interstitial O near the Si(111)/SiO2 interface, 0.7 Å into the Si from interface 1, bonded to 2 Si at charge 0, bonded to 2 Si at charge -2 by HISS (remark: one site in one model; shallow levels aren't counted) => most stable charge state over the full Si bandgap 0.00 e
P on Si's site with added H near the interface of HfO2/SiO2 on Si(001), 2.1 Å into the Si from interface 1, the upper (001) face of Si against SiO2 by r2SCAN meta-GGA (remark: one site in one model; shallow levels aren't counted; includes a wider rearrangement of the stack) => most stable charge state over the full Si bandgap 0.00 e